Calculated properties

Task: estimate the PW6B95-D3(BJ)//ωB97X-D3(BJ) result for the gas-phase protolysis of the tin complex Sn(N(CH3)2)4 by HI to give Sn(N(CH3)2)3I + HN(CH3)2.
Answer: enthalpy of reaction at 298 K -124.7 kJ/mol